Computed values

Q: What does DFT (r2SCAN) give for YMn6Sn5Ge (P-6m2)?
A: The max. atomic moment is 3.58 μ_B, the spontaneous magnetization is 0.00 T, the magnitude of the spin polarization at the Fermi level is 0.0 % and the energetic preference for ferromagnetism over the lowest-lying alternative ordering is -23 meV per magnetic atom.

Task: estimate the DFT (r2SCAN) result for LuUCN (P4/mmm).
Answer: max. atomic moment 1.05 μ_B, spontaneous magnetization 0.00 T, magnitude of the spin polarization at the Fermi level 0.0 % and energetic preference for ferromagnetism over the lowest-lying alternative ordering -41 meV per magnetic atom

Task: estimate the DFT (r2SCAN) result for MnFeS2 (Pna21).
Answer: max. atomic moment 4.09 μ_B, spontaneous magnetization 0.14 T and energetic preference for ferromagnetism over the lowest-lying alternative ordering -215 meV per magnetic atom

Q: What does r²SCAN+U give for MnVO<sub>3</sub> (Cc, no. 9)?
A: The max. atomic moment is 4.09 μ_B, the spontaneous magnetization is 0.00 T and the energetic preference for ferromagnetism over the lowest-lying alternative ordering is -4.3 meV per magnetic atom.